Within r2SCAN+rVV10, Ba5Sb3F(112) surface (space group I4/mcm) (outermost layer half a plane of Ba2F2, subsurface Ba, from the bulk band edges) is found to have an EA of 1.45 eV.